Computed values

With HSE06 on r2SCAN geometries, we obtain for an ordered alloy with Ge on 1 of 32 Si sites in Si (Fd-3m) (neutral Si31Ge cell of symmetry I-43m, in shear on (111) along [11-2], other stresses relaxed) (remark: on a coarse k-mesh that may miss the band edges) a band gap at the r2SCAN peak stress (highest occupied to lowest unoccupied level, zero if the solute adds carriers) of 0.00 eV.

Calculations on an ordered alloy with Mg on 1 of 8 Al sites in AlN (P63mc) (wurtzite structure, neutral Al7MgN8 cell of symmetry P3m1, in shear on (10-10) along [-12-10], other stresses relaxed) with r²SCAN (remark: on a k-mesh that may miss the band edges) yield a calculated bandgap Eg under 17.5% shear deformation (lowest empty minus highest filled level, zero when the guest atom adds free electrons or holes) of 0.00 eV, a calculated bandgap Eg under 21% shear deformation (lowest empty minus highest filled level, zero when the guest atom adds free electrons or holes) of 0.00 eV, a calculated bandgap Eg under 22.8% shear deformation (lowest empty minus highest filled level, zero when the guest atom adds free electrons or holes) of 0.00 eV and a calculated bandgap Eg under 24.5% shear deformation (lowest empty minus highest filled level, zero when the guest atom adds free electrons or holes) of 0.00 eV.

Calculations on cubic carbon (Fd-3m) (uniaxial tension along [111] superimposed on a constant hydrostatic pressure of 8 GPa, other stress components relaxed, stress and strain relative to the hydrostatic state) with r²SCAN (remark: on a k-mesh that may miss the band edges) yield a calculated Eg at 12.5% strain in tension of 1.45 eV, a calculated Eg at 13.2% strain in tension of 1.04 eV, a calculated Eg at 13.8% strain in tension of 0.74 eV, a calculated Eg at 14.4% strain in tension of 0.36 eV and a calculated Eg at 15% strain in tension of 0.01 eV.

Calculations on rhombohedral aluminium oxide (R-3c) (corundum structure, (0001)[2-1-10] shear, all other stress components relaxed) with HSE06 on r2SCAN geometries (remark: on a coarse k-mesh that may miss the band edges) yield an Eg at σ_max(r2SCAN) of 7.23 eV.

Calculations on cubic germanium (Fd-3m) (fully relaxed (001)[110] shear deformation) with HSE06 on r2SCAN geometries (remark: on a coarse k-mesh that may miss the band edges) yield an Eg at σ_max(r2SCAN) of 0.00 eV.

Calculations on GaN (P63mc) (wurtzite structure, under a constant hydrostatic tension of 2 GPa, in tension along [0001], other stresses relaxed, stress and strain counted from the hydrostatic state) with HSE06 on r2SCAN geometries (remark: on a coarse k-mesh that may miss the band edges) yield an Eg at σ_max(r2SCAN) of 1.70 eV.